Calculated properties

DFT-LDA predicts that Mg5ZnO6 (P-3m1) (remark: doubtful: it includes the strain energy of another functional's geometry) has a heat of formation of -2.8 eV per atom.